DFT results

Crystal  Space group  Method  Remark  Mixing enthalpy with respect to I-4m2 Pb<sub>2</sub>Si<sub>3</sub>Ge<sub>5</sub> and I-4m2 Zr<sub>2</sub>Si<sub>3</sub>Ge<sub>5</sub> [meV/atom]
ZrPbSi3Ge5  Imm2  MACE-MPA-0 (machine-learned potential)  doubtful: the cell and its end members may not have kept one structure  4.290